{"compound": "amorphous InGaZnO4 of low density (4.75 g/cm³)", "system": "O atom (bonded to 1 In, 1 Ga and 1 Zn; 2.58 Å from the defect) at an O vacancy holding one H (charge +1; as H on metal; the missing O was bonded to 2 In and 1 Ga; nearest metals Ga at 1.8 Å, In at 2.3 Å, In at 2.4 Å, Ga at 3.3 Å and Zn at 3.4 Å)", "method": "DFT-r2SCAN", "remark": "not checked against measurements; a learned potential made the glass; without the cell's charged background, about 0.2 eV higher per unit of positive charge; with the core hole its sign may differ", "initial-state chemical shift of the O 1s binding energy from its mean in the defect-free film [eV]": 0.46, "initial-state contribution to the O 1s binding energy shift, referenced to the same atom with no defect present [eV]": 0.48}